Simulation summary

| Compound | Space group | Case | Method | Result |
|---|---|---|---|---|
| Ru | P6₃/mmc, No. 194 | randomly distributed substitutional Ge on Ru sites, defect-to-lattice-site ratio 6.2:100 | PBEsol | shortest Ge–Ge distance 2.81 Å; closest Ge···Ru contact 2.56 Å; shortest Ru–Ru distance 2.57 Å |
| Al₂Cu | I4/mcm, No. 140 | randomly distributed substitutional Ge on Al sites, Al-site fraction 18%, overall site fraction 11.9/100 | PBEsol | shortest Ge–Ge distance 2.60 Å; closest Ge···Cu contact 2.52 Å; closest Ge···Al contact 2.58 Å; shortest Cu–Cu distance 2.41 Å; closest Cu···Al contact 2.51 Å; shortest Al–Al distance 2.65 Å |